LaNiO6Te (C2) was studied in r2SCAN+U, where its mean on site force constant (La) equals 144 N/m, its mean on site force constant (Ni) equals 394 N/m, its mean on site force constant (Te) equals 710 N/m and its mean on site force constant (O) equals 219 N/m.